formula & space group & system & theory & remark & result \\
\hline
MoNbS₈W₂ & #25 & neutral vacant W site (site 1 of 2), 24 atoms per supercell & r²SCAN+D3(BJ) & - & density of states within about 0.4 eV of the Fermi level 0.522 states/eV per atom \\
HfCu2 & P6/mmm & (10-11) surface, 20.1 Å film & HSE06 hybrid DFT & - & density of states within about 0.2 eV of the Fermi level 0.445 states/eV per atom \\
Br₆CdNa₂Sn & #146 & In on the Sn site, substitution level 1/4 & PBE0 & - & calculated gap between filled and empty levels 1.510 eV; net spin moment of the cell 1 μB; largest spin moment on one atom 0.367 μB \\
ordered PbS₀.₂Se₀.₄Te₀.₄ & #42 & Br on the Te site (site 1 of 2), substitution level 1/6 & SevenNet-0 (machine-learned potential) & - & substitution energy -0.77 eV \\
Hf₂Zn & #139 & Zr on the Hf site, substitution level 1/18 & HSE06 hybrid DFT & - & substitution energy -0.01 eV \\
Br₃FrRb₂(101̄0) surface & #164 & 4.3 Å slab & SG4 & - & electron affinity 1.68 eV \\
Bi₂Se₃(100) surface & #11 & 21.7 Å slab & WC & - & electron affinity 4.61 eV \\
spinel Ga₂O₄Zn & - & - & r²SCAN0+SOC & - & calculated widest gap near the Fermi level 5.549 eV; calculated gap between filled and empty levels 5.549 eV \\
Ge₂SSnTe₂ & #6 & neutral H in an interstitial position, pure-element reservoirs, 24-atom supercell & DFT-LDA & doubtful: it includes the strain energy of another functional's geometry & defect formation energy 0.96 eV \\
MnSn2O2Cl2 & C2/m & sheet, 2 layers & SCAN+rVV10 & not the ground state & electron affinity 3.54 eV \\
SrAg6In4 & P3 & Tl substituting for In (11-fold site), 1 in 12 & OFR2 & - & density of states within about 0.4 eV of the Fermi level 0.391 states/eV per atom \\
B₄Fe₇Ni & #38 & neutral vacant Fe site (site 2 of 5), 36 atoms per supercell & GGA-PBEsol & - & density of states within about 0.4 eV of the Fermi level 0.814 states/eV per atom; spin polarisation near the Fermi level -12.40 %; net spin moment of the cell 33.86 μB; largest spin moment on one atom 1.996 μB \\
Co₃CuNbTa & #160 & - & GGA-PBEsol & - & density of states within about 0.4 eV of the Fermi level 1.337 states/eV per atom \\
CdGeInSe₄Tl & #23 & - & rMS-RPBEl & doubtful: the cell and its end members may not have kept one structure & energy of mixing from Tl2CdGeSe4 and In2CdGeSe4 in the I-42m structure 1.352 meV/atom \\
Ca₈InMg₂(100) surface & #44 & 8.2 Å slab & GGA-PBEsol & - & surface energy 0.57 J/m2 \\
Ti2C & I41/amd & - & MVS & - & density of states within about 0.4 eV of the Fermi level 0.473 states/eV per atom \\
CsHS & #87 & Sb on the S site, substitution level 1/8 & HSE06 hybrid DFT & doubtful: it includes the strain energy of another functional's geometry & substitution energy 3.03 eV \\
Co₄FeNi₄ & #139 & - & EAM (force field) & - & lowest optical phonon at the zone centre (negative if imaginary) 167.8 cm⁻¹ \\
SrCu3Ge2 & C2/m & (100) surface, 21.3 Å film & BEEF-vdW & - & work function 3.98 eV \\
CuRb₂S₄Ta(100) surface & #70 & 6.9 Å slab & GGA-PBEsol & - & work function 3.79 eV \\
ordered Hf₀.₅Zr₀.₅Ge & #26 & - & GGA-PBEsol & - & density of states within about 0.2 eV of the Fermi level 0.208 states/eV per atom \\
anatase O₂Ti & - & Ru on the Ti site, substitution level 1/10 & GGA-PBEsol & - & substitution energy 7.43 eV \\
ordered Cd₀.₄Hg₀.₆S₀.₂Te₀.₈ & #8 & - & GGA-PBEsol & - & volume 32.3 Å³/atom \\
CaH2ZnSiO5 & Cc & neutral H vacancy (site 2 of 2), 40-atom cell & r²SCAN+D3(BJ) & - & net spin moment of the cell 1 μB; largest spin moment on one atom 0.332 μB \\
AgAuSb(110) surface & #216 & 9.1 Å slab & HSEsol & doubtful: it includes the strain energy of another functional's geometry & surface energy 0.60 J/m2 \\
C₅Nb₂Ti₃ & #12 & - & SCAN+rVV10 & - & density of states within about 0.4 eV of the Fermi level 0.270 states/eV per atom \\
As₂Cr₃Fe₃Ge(101̄0) surface & #189 & 20.4 Å slab & HISS & - & calculated band gap 0.00 eV \\
Ga₂Hf₆Pd & #189 & neutral vacant Ga site, 27 atoms per supercell & TASK & - & density of states within about 0.4 eV of the Fermi level 0.728 states/eV per atom \\
CaSO4 & I41/a & In substituting for Ca, 1 in 8 & HSE06 hybrid DFT & doubtful: it includes the strain energy of another functional's geometry & substitution energy 6.27 eV \\
Ba3ScSn2O9 & P-3m1 & Ge substituting for Sn, 1 in 6 & GGA-PBEsol & - & density of states within about 0.4 eV of the Fermi level 0.588 states/eV per atom \\
Ge₂InKO₆ & #15 & Cl on the O site (site 2 of 3), substitution level 1/24 & r2SCAN meta-GGA & - & substitution energy 3.29 eV \\
Al₄CoRh₂ & #123 & Ni on the Rh site (site 1 of 2), substitution level 1/8 & HSE06 hybrid DFT & - & substitution energy -0.14 eV \\